| Compound | Symmetry | Method | Result |
|---|---|---|---|
| Al2Ge4Y3 | C2/m | r2SCAN meta-GGA | volume 21.6 Å³ per atom |
| CrF6LiZn | P-31c | r²SCAN+U shifted to the HSE06 gap | refractive index at long wavelengths 1.54; electronic permittivity 2.36; refractive index at 589 nm 1.55; birefringence at long wavelengths 0.016; birefringence at 589 nm 0.017; Abbe number 69 |